DFT results

Compound, Symmetry, System, Method, Remark, Result
Zn4Pt3, R-3m, -, r2SCAN, -, B_0 156 GPa
VBiSe4, Pnna, -, r2SCAN, -, calculated electronic band gap 0.00 eV
mercurous azide, P2_1/c, pressure: 1.5 GPa, B1WC, -, calculated smallest valence-to-conduction band gap at the same k-point 3.416 eV
Ni4Co3Hf2, C2/m, -0.8% (010) biaxial strain, r2SCAN, -, calculated electronic band gap 0.00 eV
CoNbZrSi2, I-4m2, -, HSE06, doubtful: it includes the strain energy of another functional's geometry, ΔH_f -0.57 eV per atom
ordered ScAs0.5Sb0.5, R-3m, -, HSE06, -, density of states N(E) averaged over approximately E_F ± 0.4 eV 0.123 states/eV per atom
TiP-type HfAs, P63/mmc, -, PBEsol, -, reflectivity R(λ = 589 nm) 50.80 %; index of refraction at 589 nm 2.742; index of refraction at 193 nm 1.900; extinction coefficient at 193 nm 2.397
AuCuPt2Mn4, C222, -, r2SCAN, -, "mass per unit volume 12.35 g/cm³; avg. NN distance r_NN 2.655 Å; a-axis lattice constant 5.373 Å; b-axis length 8.088 Å; c 5.387 Å; ⟨d_NN⟩ (Au site, 12-fold coordination) 2.759 Å"
Zr3MnO8, R-3m, in the unit cell of MnRh3O8, r2SCAN+rVV10, -, maximum local spin moment 2.784 μB; median of the energy distribution of optical transitions 7.611 eV
CH7N7O4, Pc, -, rev-vdW-DF2, doubtful, direction-averaged hole mass m_h (harmonic mean) 4.975 m_0
Al2SSe2, I4_1md, pressure: 2 GPa, PBEsol, -, median of the energy distribution of optical transitions 5.935 eV
GaCoRuZr, F-43m, -, r2SCAN, -, wavenumber of the lowest-lying optical phonon at the Brillouin zone centre (negative if imaginary) 191.8 cm⁻¹
Ta3SBr7, Cm, +1.5% strain applied along the [010] axis, OFR2, -, reflectivity R(λ = 589 nm) 25.22 %; index of refraction at 589 nm 2.961; extinction coefficient at 589 nm 0.385; index of refraction at 193 nm 2.602; extinction coefficient at 193 nm 1.429
ordered Ga0.5Al0.5As, P3m1, -, GFN1-xTB (tight binding), -, cell volume per atom 22.8 A^3/atom
Ga2InNSb2, Cm, -, HSE06, -, calculated electronic band gap 0.00 eV
Y2Mn3CoGa4, P-4m2, -, r2SCAN, not the ground state, "mass per unit volume 6.302 g/cm³; avg. NN distance r_NN 2.629 Å; a-axis lattice constant 4.000 Å; c 11.21 Å; ⟨d_NN⟩ (Ga site, 5-fold coordination) 2.525 Å"